compound; symmetry; case; theory; surface energy [J/m2]
Ni3CuBe2; P4/mmm; (102) surface, no spin; r²SCAN+rVV10; 2.8